Computed values

At the GAM level, a neutral vacant Sb site in Zr₂Sb (space group I4/mmm, tetragonal) (supercell of 30 atoms, under zirconium-rich conditions) (remark: doubtful: it includes the strain energy of another functional's geometry) shows a defect formation energy of 2.96 eV. At the MACE-MPA-0+D3(BJ) (machine-learned potential) level, a neutral vacant Mo site (next to 6 S) in Mo₃S₃Se₂Te (space group P3m1, trigonal) (36-atom cell, μi = μi(pure element)) shows a defect formation energy of 4.94 eV.